reaction Rh(CH₂CHCH₂)₃* + O* → Rh(CH₂CHCH₂)₂* + CH₂CHCH₂O* on the Rh(111) surface | RPBE//rev-vdW-DF2 (remark: this method puts whole depositions too far uphill) | reaction energy with each species adsorbed separately -1.17 eV
cubic InP [F4̄3m], In-site Al in the core of the 90° In-core Shockley partial, Burgers vector 1/6⟨112⟩, line along ⟨110⟩, glide plane (111), core structure: glide set, with the double-period reconstruction, one defect per 16.7 Å of line | r²SCAN | nearest-neighbour distance of Al in the bulk, charge state 0 2.40 angstrom | Löwdin partial charge of Al in the bulk for the 0 charge state 0.41 e | bulk defect relaxation volume (q = 0) -12.1 Å³
W(110)-(2×1) with 0.5 ML of O in threefold hollow sites, surface W atom (bonded to O and 10 W, and to C of the adsorbate; 1.1 Å below the adsorbate-free surface's top heavy atom) beside reacted HCOOH (split into CH2O (on W) and O (on W)), adsorption density 0.88 nm⁻² | r2SCAN on r2SCAN+rVV10 geometries (remark: other products may be lower) | Q_Bader of W (ground state) 0.60 e | net Bader charge of the core-ionized tungsten atom, core-hole charge included 0.01 e
polar orthorhombic Hf₀.₅Zr₀.₅O₂(111) thin film (space group Pca2_1) with platinum (111) top and bottom electrodes shorted together, 6 cation planes thick, ordered alloy, fcc Pt strained to fit the film, abrupt single-domain model, polarization counted from cubic fluorite, with Si in place of all the outermost cations at its top interface, polarized away from the top interface | PBEsol on r2SCAN+rVV10 geometries (remark: not checked against measurements; an electrode reconstructed; rough, as the potential in the film isn't linear; the film became distorted at an interface) | E⊥ in the film (normal to the film plane, negative if opposing P) -6.6 MV/cm